According to HSE06+BSE, YAgO₂ [#194] has a refractive index at 589 nm with excitons of 2.383.
At the HSE06+BSE level, LiCd₂GaS₄ [#121] (same cell size and shape as LiZn₂GaS₄) shows a refractive index at 589 nm with excitons of 2.491.
According to HSE06+BSE, ScGaAl2N4 [Cmmm] (-1% biaxial strain in the (100) plane) has a refractive index at 589 nm with excitons of 2.577.
At the HSE06+BSE level, chalcopyrite zinc silicon nitride (ε_biax = -1.2% in the (001) plane) shows a refractive index at 589 nm with excitons of 2.309. As measured, ZnSiN2 (Pna21) has a refractive index of 2.205 (film, at 676.4 nm, along c, TE max guided mode, assumed to be n_z).